Relaxed structures from a DFT study of Cl on N's site beside a vacancy of N in free-standing monolayer h-BN

They can include metastable forms and reference structures, such as a clean host or a free molecule. Learned potentials proposed many of the starting structures, and made any amorphous part.

A slab (B81ClN79, charge +1), relaxed in HSE06:
161
Lattice="22.4557 0 0 -11.2278 19.4472 0 0 0 16" pbc="T T F"
N 16.199 3.624 6.75
B 9.991 -0.001 6.808
B 12.486 0.006 6.817
B 14.987 0.016 6.831
N 2.482 1.392 6.804
N 4.981 1.425 6.775
N 7.48 1.436 6.78
N 9.977 1.442 6.788
N 12.474 1.448 6.786
N 14.97 1.458 6.774
N 17.464 1.473 6.792
B 3.726 2.125 6.789
B 6.23 2.149 6.779
B 8.727 2.16 6.784
B 11.221 2.166 6.784
B 13.713 2.173 6.77
B 16.202 2.184 6.758
N 3.684 3.56 6.807
N 6.205 3.59 6.792
N 8.712 3.602 6.789
N 11.211 3.609 6.783
N 13.706 3.615 6.764
N 18.686 3.638 6.817
B 4.953 4.297 6.814
B 7.461 4.317 6.801
B 9.96 4.327 6.795
B 12.454 4.334 6.783
B 14.943 4.341 6.77
B 17.422 4.357 6.8
N 7.457 5.757 6.828
N 9.957 5.768 6.816
N 12.454 5.774 6.806
N 14.949 5.778 6.809
B 8.709 6.486 6.837
B 11.204 6.494 6.827
B 13.697 6.499 6.825
N -6.214 16.55 6.849
B -7.456 17.262 6.844
B -4.968 17.272 6.831
B -2.476 17.279 6.844
N -7.446 18.701 6.808
N -4.97 18.715 6.798
N -2.481 18.722 6.812
N 0.014 18.728 6.828
N 2.514 18.739 6.844
B -8.675 19.401 6.823
B -6.21 19.429 6.789
B -3.727 19.44 6.794
B 17.496 0.035 6.895
B 0.161 0.163 6.923
B 1.146 1.886 6.858
B 18.675 2.199 6.859
N 1.096 3.409 6.873
B 2.42 4.223 6.857
N 2.434 5.675 6.913
N 4.951 5.734 6.851
N 17.443 5.779 6.874
B 3.703 6.435 6.899
B 6.21 6.471 6.856
B 16.188 6.502 6.859
N 3.714 7.88 6.938
N 6.214 7.912 6.892
N 8.712 7.928 6.869
N 11.207 7.935 6.858
N 13.704 7.936 6.863
N 16.202 7.933 6.904
B 4.969 8.627 6.928
B 7.466 8.647 6.896
B 9.961 8.656 6.879
B 12.455 8.658 6.874
B 14.95 8.657 6.894
N 7.474 10.091 6.927
N 9.967 10.099 6.908
N 12.461 10.099 6.902
N 14.96 10.093 6.916
B 8.723 10.823 6.93
B 11.215 10.823 6.915
B 13.711 10.816 6.914
B 16.213 10.804 6.935
N -6.235 12.241 6.929
N 11.222 12.267 6.934
N 13.718 12.257 6.922
B -7.483 12.965 6.918
B -4.982 12.955 6.929
B 12.472 12.983 6.929
N -7.476 14.404 6.902
N -4.975 14.393 6.901
N -2.478 14.393 6.919
N 0.018 14.397 6.941
N 12.477 14.428 6.931
B -8.721 15.127 6.906
B -6.221 15.111 6.883
B -3.725 15.114 6.89
B -1.23 15.118 6.911
B 1.266 15.126 6.934
N -8.713 16.567 6.883
N -3.723 16.555 6.853
N -1.228 16.56 6.873
N 1.269 16.569 6.897
N 3.772 16.585 6.93
B -9.953 17.297 6.906
B 0.018 17.286 6.865
B 2.517 17.296 6.891
B 5.02 17.314 6.934
N -9.935 18.737 6.878
N 5.023 18.758 6.887
B 0.029 4.296 7.002
B 19.919 4.3 7.027
B 1.226 6.436 6.996
B 18.688 6.475 6.972
N -3.751 7.907 6.991
N 1.227 7.871 7.015
B -2.507 8.63 7.026
B -0.008 8.618 7.038
B 2.481 8.615 6.982
B 17.452 8.642 6.951
N -4.993 10.077 6.958
N -2.494 10.064 7.011
N 0 10.055 7.023
N 2.491 10.058 6.992
N 4.982 10.073 6.955
B -3.743 10.795 6.977
B -1.245 10.789 7.009
B 1.25 10.789 7.004
B 3.741 10.798 6.977
B 6.232 10.813 6.951
N -3.734 12.232 6.956
N -1.237 12.227 6.982
N 1.258 12.231 6.989
N 3.753 12.244 6.982
N 6.246 12.262 6.97
N 8.733 12.27 6.955
B -2.484 12.953 6.954
B 0.012 12.955 6.972
B 2.507 12.964 6.978
B 5.002 12.982 6.978
B 7.494 13 6.971
B 9.98 12.996 6.953
N 2.516 14.408 6.96
N 5.016 14.43 6.977
N 9.991 14.448 6.969
N 7.512 14.454 6.986
B 3.764 15.14 6.958
B 6.265 15.169 6.981
B 8.761 15.193 6.987
B 11.237 15.164 6.951
N 6.283 16.621 6.973
N 11.246 16.619 6.952
N 8.787 16.66 7.001
B 7.534 17.363 6.99
B 10.039 17.403 6.986
N 7.556 18.823 6.991
N 10.089 18.907 7.004
B 20.036 0.129 7.061
N 19.97 1.601 7.114
N -2.508 5.719 7.055
N -0.049 5.683 7.052
B -1.281 6.461 7.07
N -1.259 7.886 7.058
B 20.753 2.666 7.652
Cl -0.973 2.607 9.25

A slab (B81ClN79, charge +1), relaxed in HSE06:
161
Lattice="22.4557 0 0 -11.2278 19.4472 0 0 0 16" pbc="T T F"
N 18.565 3.643 6.822
B 17.348 4.362 6.815
N 17.404 5.789 6.841
N 16.137 3.62 6.873
B 14.903 4.343 6.918
N 14.921 5.783 6.907
B 16.164 6.51 6.896
B 16.189 2.19 7.002
N 13.677 3.611 7.005
B 19.802 4.28 7.007
B 13.681 6.504 6.994
B 18.668 6.469 6.961
N -3.764 7.902 7.045
N 13.692 7.944 7.036
N 16.186 7.941 6.974
B 17.446 8.638 7.037
B 14.942 8.662 7.034
N 12.469 1.441 7.147
N 14.96 1.455 7.072
N 17.463 1.489 7.103
B 13.704 2.171 7.067
B 18.678 2.244 7.069
B 12.439 4.335 7.069
N -2.552 5.707 7.051
N 12.441 5.777 7.058
B 11.202 6.498 7.147
B 12.45 8.663 7.119
N -4.997 10.074 7.118
N 14.954 10.098 7.109
B 16.212 10.801 7.145
B 12.485 0 7.203
B 14.982 0.019 7.173
B 17.492 0.064 7.24
B 11.223 2.163 7.191
N 11.206 3.605 7.161
B 9.968 4.328 7.239
N 9.961 5.77 7.229
N 11.204 7.941 7.164
B -2.503 8.587 7.17
B 9.962 8.661 7.243
N -2.494 10.034 7.212
N 12.458 10.105 7.169
B -3.739 10.774 7.187
B 11.214 10.825 7.236
B 13.709 10.819 7.168
N -6.235 12.24 7.222
N -3.733 12.217 7.241
N 13.717 12.26 7.239
N 2.513 18.735 7.211
N 5.024 18.768 7.241
N 9.985 1.434 7.28
N 20.062 1.741 7.336
N 8.73 3.599 7.338
B -1.283 6.366 7.256
B 8.72 6.492 7.31
N -1.261 7.823 7.263
N 8.717 7.934 7.306
N -0.006 10.02 7.333
N 9.966 10.105 7.264
B -1.247 10.758 7.278
B 8.722 10.825 7.32
N -1.238 12.205 7.289
N 1.254 12.212 7.344
N 8.73 12.273 7.335
N 11.22 12.271 7.282
B -4.979 12.945 7.262
B -2.482 12.934 7.279
B 0.009 12.936 7.314
B -7.481 12.961 7.269
B 9.977 12.994 7.327
B 12.472 12.981 7.294
N -4.974 14.387 7.333
N -2.478 14.379 7.31
N 0.017 14.382 7.307
N 2.513 14.4 7.33
B -3.722 15.102 7.347
B -1.229 15.104 7.311
B 1.263 15.115 7.307
B 3.759 15.139 7.332
N -1.227 16.549 7.317
N 1.269 16.56 7.282
N 3.772 16.586 7.301
B 0.019 17.276 7.285
B 2.514 17.293 7.265
B 5.016 17.326 7.303
N 0.015 18.719 7.259
B -1.231 19.439 7.302
B 8.747 2.157 7.357
B -1.547 3.056 7.36
B 7.493 4.322 7.422
N 7.478 5.762 7.399
N 1.217 7.828 7.442
N 6.227 7.92 7.424
B -0.02 8.568 7.35
B 2.468 8.589 7.448
B 4.977 8.634 7.442
B 7.473 8.653 7.364
N 2.484 10.039 7.41
N 4.983 10.077 7.416
N 7.476 10.097 7.359
B 1.24 10.762 7.364
B 3.732 10.787 7.405
B 6.23 10.814 7.387
N 3.748 12.237 7.381
N 6.241 12.263 7.379
B 2.5 12.952 7.353
B 4.995 12.981 7.375
B 7.486 12.996 7.362
N -7.474 14.402 7.36
N 5.014 14.434 7.36
N 9.986 14.447 7.37
N 12.479 14.428 7.375
N 7.501 14.451 7.369
B -8.716 15.118 7.424
B -6.217 15.107 7.395
B 6.259 15.178 7.364
B 8.744 15.176 7.382
B 11.235 15.151 7.418
N -3.72 16.546 7.399
N 6.284 16.639 7.355
N 8.761 16.641 7.414
B -2.471 17.269 7.363
B 7.529 17.394 7.386
N -2.475 18.712 7.373
N 7.571 18.873 7.367
B 20.038 0.227 7.478
N 7.507 1.428 7.46
N 6.253 3.591 7.538
N -0.051 5.566 7.461
N 4.987 5.746 7.544
B 1.2 6.375 7.513
B 3.735 6.458 7.543
B 6.234 6.481 7.455
N 3.728 7.892 7.48
N -6.212 16.549 7.501
N 11.243 16.608 7.533
B -4.958 17.264 7.486
B 9.998 17.341 7.526
N -4.96 18.708 7.547
B -3.713 19.433 7.46
B 6.276 2.152 7.562
B -0.026 4.094 7.642
B 5.017 4.313 7.613
N 2.483 5.71 7.605
N -8.706 16.559 7.561
B -7.447 17.26 7.616
N 5.036 1.42 7.697
B -9.942 17.261 7.656
N 10.014 18.826 7.697
B -6.187 19.425 7.681
B 3.823 2.146 7.836
N 3.776 3.577 7.767
B 2.535 4.3 7.774
N -7.442 18.702 7.775
N -9.925 18.695 7.947
N 1.288 3.55 7.966
B -8.656 19.404 7.974
N 2.587 1.404 8.083
B 11.268 19.272 8.103
B 1.469 2.207 8.281
Cl 0.048 1.375 9.185

A slab (B81ClN79, net moment 1 μB), relaxed in HSE06:
161
Lattice="22.4557 0 0 -11.2278 19.4472 0 0 0 16" pbc="T T F"
B 13.715 2.173 6.749
B 16.206 2.19 6.744
N 13.692 3.616 6.736
N 16.168 3.63 6.723
B 14.927 4.346 6.747
B 12.494 0.002 6.814
B 14.996 0.02 6.822
N 2.52 1.377 6.837
N 5.007 1.412 6.805
N 7.495 1.426 6.805
N 9.985 1.435 6.797
N 12.475 1.445 6.773
N 14.968 1.459 6.754
N 17.464 1.488 6.793
B 3.748 2.115 6.821
B 6.244 2.141 6.807
B 8.735 2.154 6.799
B 11.225 2.163 6.778
N 3.707 3.546 6.837
N 6.218 3.582 6.818
N 8.716 3.597 6.801
N 11.207 3.607 6.771
N 18.62 3.657 6.839
B 4.957 4.285 6.843
B 7.463 4.312 6.821
B 9.958 4.326 6.795
B 12.446 4.335 6.764
B 17.39 4.366 6.801
N 7.456 5.755 6.847
N 9.952 5.769 6.817
N 12.443 5.778 6.792
N 14.931 5.786 6.799
B 8.703 6.486 6.849
B 11.197 6.498 6.824
B 13.687 6.504 6.822
N -7.422 18.689 6.845
N -4.951 18.703 6.832
N -2.467 18.712 6.839
N 0.023 18.721 6.838
N 2.521 18.736 6.84
B -6.192 19.421 6.823
B -3.713 19.431 6.823
B -1.226 19.439 6.823
B 17.511 0.059 6.892
B 1.182 1.892 6.897
B 18.69 2.226 6.883
N 1.147 3.387 6.901
B 2.418 4.19 6.888
N 2.431 5.648 6.943
N 4.951 5.724 6.88
N 17.415 5.791 6.905
B 3.688 6.411 6.93
B 6.202 6.463 6.881
B 16.173 6.509 6.88
N 6.209 7.908 6.918
N 8.706 7.93 6.885
N 11.199 7.941 6.868
N 13.693 7.944 6.881
N 16.188 7.941 6.947
B 7.458 8.647 6.919
B 9.953 8.661 6.896
B 12.447 8.665 6.896
B 14.942 8.662 6.934
N 9.961 10.106 6.937
N 12.454 10.106 6.941
B -6.212 15.105 6.936
B -3.715 15.103 6.942
N -6.199 16.541 6.893
N -3.709 16.544 6.896
N -1.218 16.55 6.905
N -8.701 16.568 6.935
N 1.278 16.562 6.913
N 3.78 16.587 6.939
B -7.442 17.258 6.89
B -4.954 17.263 6.871
B -2.464 17.269 6.879
B 0.028 17.278 6.885
B 2.525 17.295 6.898
B 5.031 17.328 6.94
N -9.913 18.74 6.925
N 5.031 18.767 6.883
B -8.652 19.398 6.864
B 0.19 0.193 6.963
B -0.072 4.13 7.045
B 1.187 6.364 7.025
B 18.671 6.472 7.044
N 1.213 7.827 7.046
N 3.707 7.863 6.969
B 2.462 8.58 7.014
B 4.958 8.615 6.957
B 17.446 8.64 7.012
N 2.485 10.035 7.025
N -4.997 10.077 7.028
N 4.977 10.066 6.984
N 7.47 10.094 6.953
N 14.953 10.099 6.974
B -3.738 10.781 7.047
B 1.245 10.765 7.041
B 3.732 10.783 7.007
B 6.225 10.813 6.979
B 8.717 10.831 6.96
B 11.21 10.832 6.955
B 13.706 10.823 6.967
B 16.212 10.803 7.002
N -6.234 12.241 6.998
N -3.729 12.222 7.025
N -1.232 12.212 7.035
N 1.26 12.215 7.024
N 3.753 12.236 7.009
N 6.246 12.266 6.998
N 8.732 12.28 6.99
N 11.219 12.277 6.984
N 13.716 12.263 6.983
B -4.975 12.947 6.996
B -2.477 12.939 7.013
B 0.017 12.94 7.014
B -7.481 12.966 6.98
B 2.508 12.954 7.007
B 5.001 12.984 7.003
B 7.493 13.013 7.002
B 9.978 13.012 6.998
B 12.47 12.994 6.988
N -7.47 14.403 6.958
N -4.966 14.385 6.958
N -2.469 14.381 6.972
N 0.026 14.386 6.976
N 2.522 14.402 6.982
N 5.023 14.436 6.998
N 12.479 14.438 6.991
N 7.518 14.469 7.015
N 9.993 14.464 7.016
B -8.715 15.132 6.962
B -1.221 15.106 6.952
B 1.273 15.118 6.958
B 3.77 15.142 6.975
B 6.273 15.188 7.003
B 8.766 15.22 7.023
B 11.239 15.184 7.005
N 6.297 16.642 6.988
N 11.254 16.636 7.004
N 8.798 16.687 7.031
B -9.941 17.309 6.957
B 7.551 17.407 7.006
B 10.051 17.445 7.024
N 7.58 18.867 6.991
N 10.112 18.944 7.029
B 20.072 0.226 7.055
N 20.009 1.689 7.089
N -0.069 5.595 7.08
B -1.284 6.399 7.141
N -1.265 7.849 7.117
N -3.764 7.908 7.059
B -2.504 8.603 7.094
B -0.017 8.578 7.081
N -2.493 10.047 7.077
N -0.002 10.029 7.067
B -1.242 10.766 7.064
B 19.837 4.296 7.16
N -2.548 5.72 7.166
B -1.587 2.895 7.543
Cl -1.009 2.796 9.277

A slab (B81ClN79, net moment 1 μB), relaxed in HSE06:
161
Lattice="22.4557 0 0 -11.2278 19.4472 0 0 0 16" pbc="T T F"
N 2.52 1.374 6.842
N 5.006 1.409 6.841
N 14.964 1.456 6.816
N 17.46 1.484 6.816
B 3.748 2.112 6.834
B 13.712 2.169 6.821
B 16.201 2.186 6.784
N 3.707 3.543 6.833
N 6.217 3.579 6.848
N 11.205 3.603 6.85
N 13.689 3.612 6.803
N 16.164 3.625 6.754
N 18.617 3.652 6.826
B 4.957 4.282 6.847
B 12.444 4.331 6.831
B 14.923 4.341 6.788
B 17.386 4.361 6.801
N 12.441 5.774 6.84
N 14.928 5.782 6.819
B 13.685 6.5 6.843
B 12.492 -0.001 6.884
B 14.993 0.016 6.874
B 17.509 0.055 6.909
B 0.189 0.19 6.939
N 7.494 1.423 6.866
N 9.983 1.432 6.876
N 12.472 1.441 6.855
B 1.181 1.889 6.878
B 6.243 2.138 6.85
B 8.734 2.151 6.869
B 11.223 2.16 6.86
B 18.687 2.221 6.881
N 1.148 3.384 6.868
N 8.715 3.594 6.863
B 2.418 4.187 6.86
B 7.462 4.309 6.859
B 9.957 4.322 6.86
N 2.431 5.645 6.898
N 4.951 5.721 6.864
N 7.455 5.751 6.866
N 9.951 5.766 6.864
N 17.413 5.787 6.883
B 3.687 6.408 6.891
B 6.201 6.46 6.873
B 8.702 6.483 6.872
B 11.195 6.494 6.861
B 16.171 6.505 6.866
N 3.706 7.861 6.916
N 6.208 7.905 6.892
N 8.705 7.927 6.885
N 11.198 7.937 6.877
N 13.691 7.941 6.872
N 16.187 7.938 6.905
B 4.957 8.612 6.912
B 7.457 8.644 6.898
B 17.446 8.637 6.946
B 9.952 8.658 6.89
B 12.446 8.662 6.884
B 14.941 8.659 6.895
N -4.997 10.074 6.946
N 4.976 10.063 6.932
N 7.469 10.091 6.917
N 9.96 10.103 6.908
N 12.453 10.104 6.902
N 14.952 10.096 6.911
B 6.224 10.81 6.934
B 8.716 10.828 6.923
B 11.209 10.829 6.913
B 13.706 10.82 6.911
B 16.211 10.8 6.928
N -6.234 12.238 6.926
N -3.73 12.218 6.949
N 8.731 12.277 6.943
N 11.218 12.274 6.93
N 13.715 12.26 6.92
B -4.976 12.943 6.932
B -7.482 12.963 6.922
B 9.977 13.009 6.946
B 12.47 12.991 6.929
N -7.471 14.4 6.919
N -4.967 14.381 6.922
N -2.47 14.378 6.939
N 12.478 14.435 6.937
B -8.716 15.129 6.924
B -6.213 15.102 6.913
B -3.716 15.099 6.923
B -1.222 15.103 6.94
N -6.2 16.538 6.898
N -3.71 16.54 6.909
N -1.219 16.546 6.926
N -8.702 16.564 6.915
N 1.276 16.558 6.937
B -9.942 17.305 6.931
B -7.443 17.255 6.893
B -4.955 17.26 6.893
B -2.465 17.266 6.91
B 0.026 17.275 6.923
B 2.524 17.291 6.931
N -9.914 18.737 6.91
N -7.423 18.687 6.867
N -4.951 18.7 6.875
N -2.469 18.709 6.895
N 0.021 18.718 6.902
N 2.518 18.733 6.898
N 5.029 18.763 6.913
B -8.652 19.395 6.869
B -6.192 19.418 6.859
B -3.714 19.428 6.878
B -1.228 19.436 6.892
B 20.071 0.223 7.036
B -0.072 4.127 7.002
N -0.07 5.593 7.023
B 1.187 6.361 6.966
B 18.671 6.469 6.996
N -1.265 7.847 7.042
N 1.212 7.824 6.978
N -3.765 7.905 6.991
B -2.505 8.6 7.016
B -0.018 8.575 7.005
B 2.461 8.577 6.951
N -2.494 10.044 6.992
N -0.003 10.026 6.99
N 2.484 10.032 6.96
B -3.739 10.777 6.964
B -1.243 10.762 6.986
B 1.244 10.762 6.974
B 3.731 10.78 6.951
N -1.233 12.208 6.969
N 1.259 12.212 6.969
N 3.752 12.233 6.96
N 6.245 12.263 6.952
B -2.478 12.935 6.953
B 0.016 12.936 6.964
B 2.507 12.95 6.965
B 5 12.981 6.962
B 7.492 13.009 6.957
N 0.024 14.382 6.953
N 2.521 14.398 6.962
N 5.022 14.432 6.97
N 7.517 14.466 6.975
N 9.992 14.461 6.963
B 1.272 15.114 6.952
B 3.769 15.139 6.963
B 6.272 15.185 6.975
B 8.765 15.216 6.98
B 11.238 15.18 6.955
N 3.779 16.583 6.951
N 6.296 16.638 6.976
N 11.253 16.633 6.962
N 8.797 16.683 6.996
B 5.029 17.324 6.951
B 7.55 17.404 6.988
B 10.05 17.441 6.988
N 7.579 18.863 6.985
N 10.111 18.941 6.999
N 20.008 1.686 7.071
B 19.838 4.293 7.126
N -2.548 5.717 7.116
B -1.285 6.397 7.078
B -1.585 2.896 7.512
Cl -1.003 2.807 9.246

A slab (B81ClN79, charge -1), relaxed in HSE06:
161
Lattice="22.4557 0 0 -11.2278 19.4472 0 0 0 16" pbc="T T F"
N 5.022 1.404 6.642
N 7.503 1.42 6.645
B 6.251 2.137 6.645
B 12.493 -0.001 6.741
N 2.545 1.367 6.697
N 9.985 1.431 6.67
N 12.469 1.441 6.709
B 3.761 2.11 6.671
B 8.738 2.151 6.656
B 11.223 2.161 6.685
B 13.71 2.173 6.737
N 3.727 3.54 6.691
N 6.227 3.578 6.66
N 8.717 3.595 6.661
N 11.2 3.606 6.683
N 13.675 3.616 6.736
B 4.962 4.28 6.697
B 7.464 4.31 6.675
B 9.955 4.326 6.681
B 12.438 4.336 6.717
N 4.953 5.722 6.747
N 7.454 5.755 6.71
N 9.946 5.771 6.706
N 12.432 5.781 6.741
B 8.697 6.488 6.726
B 11.19 6.5 6.738
B -7.437 17.255 6.749
B -4.949 17.257 6.723
B -2.461 17.262 6.742
N -7.41 18.682 6.696
N -4.942 18.695 6.673
N -2.463 18.704 6.694
N 0.022 18.715 6.733
B -8.641 19.396 6.727
B -6.184 19.415 6.665
B -3.708 19.425 6.667
B -1.224 19.434 6.697
B 14.994 0.021 6.806
N 14.957 1.459 6.777
B 1.203 1.897 6.791
B 16.199 2.194 6.841
N 1.196 3.374 6.797
B 2.427 4.175 6.771
B 14.909 4.347 6.81
N 2.433 5.638 6.839
N 14.913 5.79 6.849
B 3.677 6.4 6.818
B 6.196 6.461 6.752
B 13.677 6.507 6.806
N 6.205 7.908 6.801
N 8.7 7.933 6.767
N 11.192 7.945 6.773
N 13.682 7.95 6.834
B 7.45 8.648 6.804
B 9.946 8.665 6.787
B 12.44 8.67 6.813
N 7.465 10.097 6.846
N 9.955 10.112 6.824
N 12.448 10.113 6.837
B 11.204 10.839 6.841
N -7.469 14.403 6.833
N -4.963 14.379 6.83
B -8.715 15.137 6.834
B -6.209 15.102 6.805
B -3.713 15.096 6.812
B -1.22 15.099 6.839
N -6.194 16.535 6.752
N -3.705 16.536 6.753
N -1.216 16.542 6.783
N -8.697 16.568 6.803
N 1.276 16.556 6.826
B -9.937 17.318 6.834
B 0.029 17.272 6.78
B 2.524 17.292 6.83
N -9.902 18.742 6.803
N 2.516 18.733 6.786
B 17.512 0.072 6.906
B 0.204 0.216 6.866
N 17.451 1.496 6.899
N 16.134 3.632 6.858
N 3.703 7.857 6.871
B 2.449 8.562 6.935
B 4.948 8.609 6.855
B 14.935 8.665 6.894
N 4.972 10.064 6.893
N 14.947 10.104 6.891
B 3.724 10.776 6.928
B 6.218 10.814 6.884
B 8.711 10.837 6.851
B 13.702 10.828 6.864
B 16.209 10.803 6.917
N -6.235 12.241 6.886
N -3.729 12.216 6.923
N -1.234 12.203 6.946
N 1.257 12.207 6.948
N 3.75 12.232 6.936
N 6.243 12.269 6.912
N 8.728 12.287 6.883
N 11.214 12.285 6.863
N 13.712 12.268 6.863
B -4.974 12.941 6.881
B -2.476 12.93 6.909
B 0.014 12.93 6.927
B 2.503 12.948 6.933
B -7.482 12.967 6.862
B 4.997 12.985 6.927
B 7.49 13.021 6.909
B 9.974 13.023 6.884
B 12.467 13.002 6.864
N -2.468 14.374 6.852
N 0.025 14.378 6.881
N 2.519 14.397 6.908
N 5.021 14.438 6.928
N 12.478 14.444 6.864
N 7.517 14.478 6.929
N 9.991 14.474 6.904
B 1.272 15.112 6.873
B 3.768 15.142 6.907
B 6.272 15.199 6.931
B 8.765 15.238 6.928
B 11.238 15.198 6.887
N 3.778 16.586 6.878
N 6.297 16.65 6.929
N 11.256 16.647 6.888
N 8.801 16.701 6.944
B 5.03 17.334 6.891
B 7.555 17.431 6.946
B 10.055 17.474 6.927
N 5.026 18.769 6.862
N 10.123 18.965 6.942
B 20.084 0.283 7.017
B -0.086 4.021 7.017
B 17.352 4.367 7.024
N -0.071 5.556 7.048
B 1.165 6.327 6.957
B 16.16 6.511 6.961
N 1.206 7.809 6.981
N 16.174 7.948 6.96
B -0.027 8.552 7.032
B 17.442 8.637 7.011
N -2.496 10.038 7.024
N -0.007 10.016 7.003
N 2.479 10.026 6.95
N -5.002 10.078 6.969
B -3.738 10.772 6.976
B -1.245 10.752 6.995
B 1.238 10.751 6.97
N 7.581 18.882 6.959
N 20.02 1.722 7.116
B 18.689 2.243 7.054
N 17.384 5.799 7.077
N -1.271 7.828 7.104
N -3.777 7.91 7.097
B -2.506 8.584 7.086
N 18.548 3.663 7.155
B -1.292 6.351 7.18
B 18.661 6.466 7.177
N -2.577 5.722 7.328
B 19.798 4.273 7.43
B -1.495 3.084 7.54
Cl -0.896 2.814 9.358

A slab (B81ClN79, charge +2, net moment 1 μB), relaxed in rev-vdW-DF2:
161
Lattice="22.5838 0 0 -11.2919 19.5581 0 0 0 16" pbc="T T F"
N 16.249 3.642 7.014
N 18.701 3.663 7.022
B 14.996 4.37 7.035
B 17.455 4.396 7.005
N 15.017 5.814 7.039
N 17.514 5.822 7.028
B 16.257 6.55 7.046
B 15.065 0.014 7.136
N 12.544 1.451 7.128
N 15.05 1.463 7.091
N 17.563 1.486 7.107
B 11.288 2.176 7.141
B 13.783 2.184 7.091
B 16.276 2.2 7.061
B 18.761 2.234 7.112
N 11.276 3.625 7.118
N 13.768 3.632 7.066
B 10.027 4.353 7.135
B 12.516 4.36 7.087
B 19.912 4.358 7.128
N -2.549 5.756 7.138
N 10.021 5.801 7.121
N 12.52 5.807 7.082
B 8.772 6.527 7.136
B 11.269 6.533 7.102
B 13.764 6.54 7.069
B 18.768 6.526 7.087
N -3.781 7.955 7.12
N 8.769 7.975 7.129
N 11.273 7.981 7.107
N 13.777 7.985 7.09
N 16.284 7.985 7.085
B 7.52 8.699 7.142
B 10.022 8.705 7.12
B 12.524 8.709 7.109
B 15.028 8.71 7.103
B 17.543 8.696 7.117
N 7.521 10.149 7.142
N 10.027 10.156 7.131
N 12.533 10.156 7.132
N 15.043 10.152 7.139
B 8.776 10.879 7.142
B 11.281 10.879 7.143
B 12.556 0.001 7.158
B 17.585 0.039 7.172
N 10.043 1.444 7.183
B 8.795 2.171 7.204
N 8.779 3.619 7.174
B 7.533 4.347 7.197
N 5.012 5.779 7.238
N 7.519 5.793 7.168
B -1.282 6.464 7.202
B 3.764 6.502 7.246
B 6.272 6.518 7.185
N -1.265 7.9 7.193
N 1.233 7.896 7.238
N 3.753 7.941 7.207
N 6.263 7.964 7.162
B -0.008 8.649 7.215
B -2.52 8.665 7.165
B 2.498 8.657 7.215
B 5.013 8.686 7.177
N -5.024 10.135 7.155
N -2.507 10.107 7.185
N -0.001 10.095 7.208
N 2.504 10.107 7.2
N 5.015 10.134 7.169
B -3.763 10.849 7.184
B -1.251 10.838 7.203
B 1.256 10.839 7.205
B 3.762 10.854 7.184
B 6.271 10.872 7.157
B 13.789 10.876 7.152
B 16.303 10.865 7.165
N -6.27 12.31 7.205
N -3.755 12.295 7.214
N -1.244 12.286 7.215
N 1.264 12.29 7.204
N 3.773 12.308 7.185
N 6.279 12.327 7.166
N 8.783 12.334 7.159
N 11.288 12.332 7.173
N 13.798 12.324 7.19
B -7.523 13.032 7.222
B -5.009 13.023 7.229
B -2.497 13.018 7.226
B 0.012 13.019 7.214
B 2.519 13.03 7.196
B 5.027 13.049 7.179
B 12.545 13.045 7.205
B 7.532 13.057 7.17
B 10.037 13.054 7.182
N -2.492 14.468 7.246
N 0.018 14.471 7.219
N 2.529 14.484 7.198
N 5.043 14.509 7.189
N 7.545 14.52 7.193
N 10.045 14.515 7.225
B -1.236 15.196 7.235
B 1.272 15.204 7.206
B 3.782 15.22 7.193
B 6.295 15.246 7.199
B 8.795 15.239 7.226
N -1.234 16.648 7.238
N 1.277 16.657 7.2
N 3.794 16.676 7.189
N 6.318 16.716 7.215
B 0.019 17.377 7.21
B 2.528 17.389 7.182
B 5.042 17.409 7.191
N 0.016 18.829 7.192
N 2.529 18.841 7.158
N 5.054 18.865 7.165
B -1.239 19.552 7.209
N 7.544 1.439 7.266
N 20.166 1.695 7.27
B 6.306 2.166 7.311
B -1.601 2.898 7.305
N 6.279 3.612 7.265
B 5.039 4.339 7.302
N -0.05 5.649 7.291
N 2.495 5.75 7.31
B 1.232 6.451 7.286
N -7.516 14.482 7.279
N -5.003 14.473 7.27
N 12.552 14.5 7.265
B -8.766 15.196 7.315
B -6.254 15.193 7.307
B -3.744 15.193 7.273
B 11.301 15.219 7.288
N -3.743 16.645 7.299
N 8.81 16.714 7.274
B -2.486 17.371 7.265
B 7.567 17.455 7.255
N -2.491 18.823 7.256
N 7.608 18.949 7.259
B -3.737 19.547 7.296
B 20.141 0.147 7.375
N 5.051 1.432 7.427
N 3.778 3.599 7.431
B 0 4.223 7.438
B 2.545 4.33 7.445
N -6.25 16.646 7.375
N -8.757 16.65 7.422
N 11.308 16.686 7.398
B -4.989 17.365 7.353
B 10.056 17.405 7.393
N -4.993 18.819 7.372
B 3.835 2.161 7.529
B -10 17.346 7.506
B -7.491 17.357 7.462
B -6.228 19.539 7.464
N -7.491 18.813 7.575
N 10.068 18.905 7.571
N 1.265 3.57 7.655
N 2.584 1.422 7.801
N -9.984 18.802 7.771
B -8.708 19.516 7.758
B 11.336 19.367 7.935
B 1.469 2.221 8.006
Cl 0.068 1.422 8.995
